Computed values

PBEsol+D3 run on BrCl₄Cs₂ITe (I4mm) finished: hole mass (harmonic mean over directions) = 1.770 m_e, highest zone-centre vibration of the computed cell = 262.0 cm⁻¹, energy of mixing from Cs2TeCl4Br2 and Cs2TeCl4I2 in the I4/mmm structure = 4.620 meV/atom
GGA-PBEsol run on Bi₂BrO₄Sc (P4/mmm) finished: hole mass (harmonic mean over directions) = 0.774 m_e, shear modulus (Hill average) = 42.55 GPa, Young's modulus (Hill average) = 108.4 GPa, elastic constant C11 = 177.5 GPa, elastic constant C12 = 104.1 GPa